DFT (r2SCAN) run on Zn substituting for Al at the (101)[010] symmetric tilt grain boundary in θ-CuAl2, substituting for Al 1.6 Å from the boundary plane, one solute atom per 0.92 nm² (remark: not checked against measurements; a lower structure of the clean boundary exists) finished: segregation energy from a substitutional site in bulk CuAl2 (negative if bound) = -0.10 eV